{"compound": "antipolar orthorhombic (Pbca) Hf0.5Zr0.5O2", "system": "clamped to the polar phase's (011) plane at +1% biaxial strain, in its own lowest orientation, one quasi-random Hf16Zr16O64 cell", "method": "DFT-LDA", "remark": "not checked against measurements", "ΔE relative to the polar Pca2_1 film [meV per formula unit]": -12.5}
{"compound": "otherwise clean Si0.5Ge0.5(001)-(2×1) strained to the Si lattice constant (−2.0%)", "system": "reaction SiHCl* → SiCl* + H* (decomposition of an adsorbed fragment; the group's H moves to a surface Si atom that is two bonds from its site) bridging the two atoms of one dimer (Si and Si), 2.36 nm² slab cell", "method": "r2SCAN+rVV10", "remark": "one random arrangement of the alloy", "R(H-Si) in the transition-state geometry, new bond [Å]": 1.69, "TS bond length of the Si–H bond that is cleaved [Å]": 2.03, "lower bound on the imaginary vibrational wavenumber of the transition state [cm⁻¹]": 730}
{"compound": "HfO2", "space_group": "Pca21", "system": "Ti on Hf's site next to a vacancy of O, charge -2, spin 1, on the O site with 4 Hf at a mean 2.18 Å, about C1 symmetry, nucleus: Hf with 6 O at 2.06 to 2.32 Å, 3.32 Å from the atom with the most spin", "method": "PBEsol on HSE06 geometries", "remark": "the electron may be partly the host's own", "net unpaired spin inside the atomic Voronoi polyhedron [electrons]": 0.058}
{"compound": "C-type yttrium sesquioxide", "system": "hafnium incorporated on the yttrium sublattice paired with the yttrium vacancy, charge state -2, on the Y site with 6 O neighbors at 2.28 Å and the Y site with 6 O neighbors at 2.25–2.33 Å", "method": "DFT (r2SCAN)", "net Bader charge of one oxygen atom located 3.3 Å from the centre of the defect [e]": -1.42, "net Bader charge of one yttrium atom located 3.3 Å from the centre of the defect [e]": 2.19, "net Bader charge of one oxygen atom located 3.8 Å from the centre of the defect [e]": -1.45, "net Bader charge of one oxygen atom located 4.1 Å from the centre of the defect [e]": -1.42, "net Bader charge of one oxygen atom located 4.2 Å from the centre of the defect [e]": -1.42, "2-atom average of the Y net atomic charge (Bader) at 4.6 Å from the defect center [e]": 2.19}
{"compound": "gas-phase protolysis NiCp2 + CH3CH2OH → Ni(CH3CH2O)Cp + CpH", "method": "ωB97M-V//ωB97X-D3(BJ)", "remark": "this method missed its lab check on activation energies; the saddle lies below the separated products", "enthalpic barrier at 298 K from infinitely separated reactants along the triplet reaction path [kJ/mol]": 92.1}
{"compound": "Al(CH3)3 on I-precovered Mo(110) (5.3 I/nm²)", "system": "simulation cell of 1.12 nm² in the surface plane", "method": "RPBE//rev-vdW-DF2", "remark": "the same calculation in rev-vdW-DF2 missed its lab check on clean surfaces", "energy of adsorption (negative = exothermic) [eV]": 0.17}
{"compound": "oxidation of the Si-Si bond in the SiH(OSiH3)2-SiH3 cluster (a model for the native oxide of silicon) by H2O2 in the presence of HCl in aqueous medium", "system": "+3 explicit H2O, [preassociated etchant] = 1 M, one-step oxidation", "method": "ωB97M-V/SMD//B3LYP-D4", "remark": "this method missed its lab check; the change with temperature is unreliable", "effective activation Gibbs energy at 80 °C (maximum rise above the lowest preceding minimum, reactants included) [kJ/mol]": 128.5, "common logarithm of the transition-state theory (TST) rate per bond per second with 1 molar pre-associated etchant at 80 °C": -6.1}
{"compound": "unsupported 6-cation-layer (001) slab cleaved from ferroelectric o-ZrO2 (Pca21)", "system": "1 Si_Zr per 1×2 surface cell (53 Å²) in cation layer 1 from the P+ surface, 2 × (OH⁻ on P+, H⁺ on P−) adsorbed per cell, polar axis ∥ [001]", "method": "r2SCAN+rVV10", "remark": "not checked against measurements", "average change in bond vectors upon doping, cation layer 1 counted from the polarization-positive face [Å]": 0.24, "average change in bond vectors upon doping, cation layer 2 counted from the polarization-positive face [Å]": 0.12, "average change in bond vectors upon doping, cation layer 3 counted from the polarization-positive face [Å]": 0.03, "average change in bond vectors upon doping, cation layer 4 counted from the polarization-positive face [Å]": 0.01, "average change in bond vectors upon doping, cation layer 5 counted from the polarization-positive face [Å]": 0.01, "average change in bond vectors upon doping, cation layer 6 counted from the polarization-positive face [Å]": 0.00}
{"compound": "germanium", "system": "substitutional aluminum impurity paired with a substitutional nitrogen impurity, at the measured lattice, charge -1, spin 1/2, about Cs symmetry, nucleus: Ge with 4 Ge at 2.45 Å, 4.05 Å from the atom with the most spin, mean of 2 alike", "method": "DD-PBE0 on HSE06 geometries", "remark": "this charge is never the stable one", "net unpaired spin inside the atomic Voronoi polyhedron [electrons]": 0.035}
{"compound": "single Nb-for-Pt substitution 1.0 Å under the terminating Si plane of PtSi(011)", "system": "cell edges b₀ < a₀ < c₀", "method": "r2SCAN+rVV10 on rescaled rev-vdW-DF2 geometries", "remark": "the same calculation in rev-vdW-DF2 missed its lab check on pure metals", "formation energy of substitutional Nb on the Pt site (referenced to the elemental solids) [eV]": 1.15, "segregation energy ΔE_seg referenced to a like site 4.0 Å beneath the surface (negative values favour this site) [eV]": 0.30}
{"compound": "hafnium(IV) carbide", "space_group": "Fm-3m, cubic", "system": "boron at an interstitial site, lowest-energy site, B coordinated by 3 C and 1 Hf, referenced to α-rhombohedral B", "method": "PBEsol on rescaled r2SCAN geometries", "remark": "not checked against measurements", "energy of solution ΔE_sol (ZPE not included) [eV]": 2.76}
{"compound": "reaction Me-amd* → CH3CNCH3* + CH3N* on Co/Si-terminated CoSi2(110)", "system": "Me-amd: N,N'-dimethylacetamidinate", "method": "RPBE//rev-vdW-DF2", "remark": "not checked against measurements", "reaction energy relative to isolated adsorbed species, without coadsorbate interactions [eV]": -0.65}
{"compound": "aluminium nitride", "space_group": "P6_3mc, hexagonal", "system": "Be_Al at an (a+c)-type threading mixed dislocation, 1/3⟨11-23⟩(1-100) slip system, dislocation line along [0001], lowest-energy core configuration found, 1 defect per 10.0 Å of dislocation length", "method": "HSE06 on r2SCAN geometries", "remark": "the same calculation in r2SCAN missed its lab check in Si; may not be converged with the cell's size", "defect–dislocation interaction energy, attraction counted as positive, Fermi energy 1.35 eV above the valence band edge [eV]": 2.36, "defect–dislocation interaction energy, attraction counted as positive, Fermi energy 4.15 eV above the valence band edge [eV]": 2.08}
{"compound": "4H-SiC", "space_group": "P63mc", "system": "Cl on C's site next to P on Si's site, 4H polytype, charge +2, Cs symmetry, atom: the defect's P, with 3 C and 2 Si as neighbours", "method": "DFT (r2SCAN)", "on-site force constant along the stiffest axis (all other atoms fixed) [eV/Å²]": 32.8, "middle eigenvalue of the on-site force-constant matrix with all other atoms held fixed [eV/Å²]": 32.5, "on-site force constant along the softest direction (all other atoms fixed) [eV/Å²]": 15.1}
{"compound": "amorphous In-Zn mixed oxide with a molar In-to-Zn ratio of 5:1", "system": "O atom (bonded to 3 In and 1 Zn; to 4 In and 1 Zn without the defect; 3.41 Å from the defect) at interstitial H (charge -1; as a hydroxyl; nearest metals In at 2.6 Å, In at 2.7 Å, In at 2.7 Å, In at 3.0 Å and In at 3.1 Å)", "method": "LAK on r2SCAN geometries", "remark": "such values missed their lab check; a learned potential made the glass; it may ionize in a larger cell; metals trap two of the electrons, and in HSE06 such forms are almost never as stable as charge +1; includes a lasting rearrangement of the glass", "C_Q(¹⁷O) [MHz]": 3.10}
{"compound": "interstitial H at the Σ5 (310)[001] symmetric tilt grain boundary in diamond-cubic Si", "system": "q = 0, areal solute density of 1 per 0.94 nm²", "method": "DFT (PBEsol)", "remark": "not checked against measurements", "energy change on moving the solute from an interstitial site in bulk Si to the most stable segregation site [eV]": -0.40}